Simulation summary

- scandium niobium hydride ScNb3H8 (No. 221): PBEsol rise of the phonon-limited resistivity with temperature at 300 K 0.38 % per K, product of density and phonon-limited resistivity at 300 K 164.8 μΩ cm g/cm³
- BaPtAs2 (Cmcm): PBEsol rise of the phonon-limited resistivity with temperature at 300 K 0.35 % per K
- Th2Au intermetallic (No. 140): PBEsol rise of the phonon-limited resistivity with temperature at 300 K 0.34 % per K
- WH (P63/mmc): PBEsol rise of the phonon-limited resistivity with temperature at 300 K 0.40 % per K
- α-ThSi2-type LaSi2: PBEsol rise of the phonon-limited resistivity with temperature at 300 K 0.38 % per K
- lanthanum rhodium silicide LaRhSi (No. 198): PBEsol rise of the phonon-limited resistivity with temperature at 300 K 0.35 % per K
- La2Cu2Cl (P-6m2): PBEsol rise of the phonon-limited resistivity with temperature at 300 K 0.34 % per K